Computed values

In2Al2PAs3 (Cm)
functional: LDA
remark: doubtful: it includes the strain energy of another functional's geometry
E_f: -0.32 eV/atom

CaAuSi (P4/nmm)
functional: vdW-DF-cx
E_f: -0.51 eV/atom

Ni2Ag2SnSb (nickel silver tin antimonide) (P4mm)
functional: PBEsol
E_f: 0.00 eV/atom

Ti2MoSb (P4/mmm)
functional: HSE06
remark: doubtful: it includes the strain energy of another functional's geometry
E_f: -0.40 eV/atom

Ti-W-Zn compound Ti3WZn2 (P4/mmm)
functional: r²SCAN+SOC
E_f: -0.17 eV/atom

Zr4CO (P2/m)
functional: MS0
E_f: -1.26 eV/atom

Sc3Pt2 (P-3m1)
functional: SCAN
remark: doubtful: it includes the strain energy of another functional's geometry
E_f: -1.32 eV/atom

SbTe2 (C2/m)
functional: PBEsol
E_f: -0.06 eV/atom